Simulation summary

B4PAs2Sb [Cm]; DFT-PBEsol (remark: without LO-TO splitting); ω_max(Γ) 761 cm^-1
CuZn2Al [Pmmn, orthorhombic]; DFT-PBEsol (remark: without LO-TO splitting); ω_max(Γ) 278 cm^-1
AuAg5Zn6 [Cmmm, orthorhombic]; PET-OMat-S (machine-learned potential) (remark: without LO-TO splitting); ω_max(Γ) 164 cm^-1
Mn4GeS8 [F-43m, cubic]; SevenNet-0 (machine-learned potential) (remark: without LO-TO splitting); ω_max(Γ) 434 cm^-1
La2Ni2AsP [P-6m2, hexagonal]; PET-OMat-S (machine-learned potential) (remark: without LO-TO splitting); ω_max(Γ) 259 cm^-1
Ag2CuAl2 [Imm2]; EAM (force field) (remark: doubtful: it relaxed to a cell whose proportions differ from the given one's by over 8%; without LO-TO splitting); ω_max(Γ) 270 cm^-1
Co2Ni2Cu3 [R-3m]; DFT-PBEsol (remark: without LO-TO splitting); ω_max(Γ) 301 cm^-1
Pd8SnSb2 [C2/m]; DFT-PBEsol (remark: without LO-TO splitting); ω_max(Γ) 214 cm^-1